Computed values

crystal & case & functional & remark & minimum Ta-Mo distance from the solute [Å] & net atomic charge of the Ta solute (Bader) [e] & Hirshfeld-projected local moment on the Ta impurity atom [μB] & Voronoi cell volume of the Ta solute [Å³] \\
\hline
interfacial Ta in the Mo(110)/Ti-TiN(111) coincidence interface (Ti-terminated TiN) & lowest-energy site, one solute atom per 0.98 nm², 14:13 surface unit cell match, twist angle 0.8°, TiN strain 0.2% and -2.7% & r2SCAN & an idealized interface, with no sites tried inside the TiN & 2.69 & 0.63 & 0.00 & 15.9 \\
Ta at the coincidence interface of Mo(110) with Ta-terminated WC-type TaN(0001) & lowest-energy site, one solute atom per 1.05 nm², 15:14 surface unit cell match, twist angle 0.4°, TaN strain 1.4% and -0.7% & r2SCAN & an idealized interface, with no sites tried inside the TaN & 2.71 & 0.62 & 0.00 & 16.0 \\